DFT results

When BiCuSe2 (phase not stated) is measured, the formation enthalpy is -105.9 kJ/mol (298 K, EMF).
Q: What does HSE06+D3 give for BiCuSe2 (Pnma)?
A: The formation energy is -0.31 eV/atom.

Q: What does r²SCAN+U give for AlCaF7Mn (#10)?
A: The formation energy is -3.68 eV/atom.